Task: estimate the TASK result for a Si dangling bond (backed by three N) with added S near the interface of SiO2 on Si3N4 (6.8 Å into the amorphous Si3N4 from interface 1) (remark: one site in one model; a metastable level in HSE06; the glass itself may hold the carrier; a lower structure may be missing; the passivant also bonds to other atoms; the passivant doesn't stay bonded at the defect; the defect moves or rebonds away from this site; its rebonding leaves an atom further out short of a bond; the same calculation in HSE06 missed its lab check).
Answer: +3/+2 trap level above the valence band edge of amorphous Si₃N₄ 0.00 eV